Computed values

- trigonal AlBN₂ in #156: MACE-MPA-0 (machine-learned potential) heat of formation -0.97 eV/atom